DFT results

- rhombohedral HfMoC₂ (space group R3m), (022̄1)-oriented surface: r2SCAN surface energy per unit area 2.9 J/m²
- rhombohedral InGeSe₃ (space group R3̄), (0001)-oriented surface: r2SCAN+rVV10 surface energy per unit area 0.1 J/m²
- triclinic Zr₉VO₂₀ (space group P1), (012)-oriented surface: r2SCAN+U surface energy per unit area 1.0 J/m²
- monoclinic YMoN₂ (space group C2/m), (101)-oriented surface: r2SCAN surface energy per unit area 1.1 J/m²
- monoclinic Ag₂Au₅ (space group C2/c), (010)-oriented surface: r2SCAN surface energy per unit area 0.9 J/m²
- orthorhombic CeRuB₂ (space group Pnma), (111)-oriented surface: r2SCAN surface energy per unit area 2.0 J/m²
- orthorhombic ordered MgTe₀.₇₅Se₀.₂₅ (space group Pmn2₁), (100)-oriented surface: r2SCAN+rVV10 surface energy per unit area 0.5 J/m²
- monoclinic Tl₈Ti₈W₇O₃₄(SO₆)F₈ (space group C2), (110)-oriented surface: r2SCAN (remark: perhaps lowered by a distortion) surface energy per unit area 0.6 J/m²